BF8Sb (space group P2_1/c) by r2SCAN+rVV10 → magnetic moment per atom 0.0 μ_B/atom